Computed values

DFT-HSE06 gives near-interface Si dangling bond (N3 backbonds) + SH, Si3N4 on polar GaN (1.0 Å into amorphous Si3N4 from interface 2 (N face, (000-1), of GaN)) (remark: one site in one model; one charge is only metastable; the glass itself may hold the carrier; a lower structure may be missing; the passivant also bonds to other atoms; the passivant doesn't stay bonded at the defect; the defect moves or rebonds away from this site; a nearby site is lower; a lower state of another sort isn't counted; this method missed its lab check) a trap energy ET − EV for the +2/+1 transition, with respect to the GaN valence band of 3.89 eV.